Compound, Space group, Theory, Result
AgNbS₃, Cmcm, r2SCAN, ħω_p 0.41 eV; r.m.s. Fermi speed 2.26 ×10⁵ m/s; product of resistivity and mean free path 701 ×10⁻¹⁶ Ω m²; smallest principal plasma frequency 0.29 eV; largest principal value of ωp 0.57 eV; resistivity × MFP along the best axis 393 ×10⁻¹⁶ Ω m²
AgMg(CO3)2, P-1, r2SCAN, Néel temperature 7.3 K; magnetic ordering temperature in the mean-field approximation 14 K; TCW 5.6 K; magnon band width 13 meV; max. magnon speed 2.6 km s⁻¹; smallest spin wave velocity 0.50 km s⁻¹